Computed values

bare Ge(111)-(2×2) surface with adatoms, reaction Si2H6(g) → Si2H5* + H* (dissociative adsorption; Si2H5 goes to the Ge rest atom and H to the Ge adatom) at an adatom and the nearest rest atom (bare Ge and bare Ge), 1.66 nm² supercell / RPBE//r2SCAN+rVV10 (remark: not checked against measurements) / adsorption energy before reaction (negative if bound): 0.20 eV / reaction energy (from the separated reactants to the product): -0.20 eV
Si(100)-(2×1), with one H on each dimer atom, etch step (*O)2(*SiH)SiF + HF(g) → (*O)(*SiH)SiF2 + *OH (HF breaking the Si-O back bond; O inserted in two of its back bonds), 1.18 nm² cell / HSE06-D3(BJ)//r2SCAN+rVV10 (remark: not checked against measurements) / adsorption energy before reaction (negative if bound): -0.35 eV / reaction energy (from the separated reactants to the product): -0.42 eV
hydroxylated (101) face of α-cristobalite (SiO₂) bearing 4.9 Q³ silanols per nm², etch step (*O)3SiCl + HF(g) → (*O)3SiF + HCl(g) (HF replacing Cl), cell area 1.63 nm² / HSE06-D3(BJ)//r2SCAN+rVV10 with a ωB97M-V cluster correction (remark: not checked against measurements) / adsorption energy before reaction (negative if bound): -0.68 eV / reaction energy (from the separated reactants to the separated products): -0.49 eV / reaction energy (from the separated reactants to the adsorbed products, before desorption): -0.81 eV / desorption energy of the gaseous product: 0.32 eV
amorphous Si3N4 with 4.3 F and 4.3 NH per nm², etch step (*N)2SiF2 + H2O(g) → (*N)SiF2(OH) + *NH (H2O breaking the Si-N back bond; once the site has reacted with 1 HF), initial bond lengths at one Si site: Si–F 1.58 and 1.58 Å, Si–N 1.73 and 1.74 Å, cell area 1.16 nm² / rev-vdW-DF2//r2SCAN+rVV10 (remark: not checked against measurements; one patch of a glass that a learned potential made; one site of one small amorphous model; the surface is metastable, as it has a lower form) / adsorption energy before reaction (negative if bound): -0.47 eV / reaction energy (from the separated reactants to the product, at the best site found): -1.16 eV